Calculated properties

tetragonal silver tantalate, using the NaTaO3 cell parameters | DFT (PBE) | maximum zone-centre phonon frequency ω_max of the modelled cell: 863.5 1/cm
W4SSe7 (Cm), uniaxially strained by +3% along [100] | DFT-LDA | atomic volume: 20 Å³/atom
BiFe2CoO6 (P21/c) | PBE+U | a-axis lattice constant: 5.217 Å | unit cell dimension b: 5.327 Å | c-axis lattice parameter: 9.838 Å | lattice parameter β (conventional cell): 117.2 °
Cd2SeTe (P-4m2) | B3LYP | calculated minimum direct band gap: 1.567 eV